{"compound": "Mo2S3Te", "system": "sheet, +1.5% biaxial strain in its plane", "method": "DFT-PBEsol", "hole effective mass (harmonic mean over directions) [m₀]": 4.994, "elastic strain energy [meV/atom]": 5.768, "avg. in-plane σ_2D (tension > 0) [N/m]": 2.178}
{"compound": "Ti2SiGeN4O2", "space_group": "P1, no. 1", "system": "ε_biax = -1% in the (001) plane", "method": "DFT-PBE", "hole effective mass (harmonic mean over directions) [m₀]": 1.689}